Within DFT (r2SCAN), a slab model of the (0001) surface of tungsten disilicide (approx. thickness 9 Å, As instead of the outermost Si) is found to have a density of electronic states g(E) within roughly 0.2 eV on either side of the Fermi level of 0.562 states/eV per atom.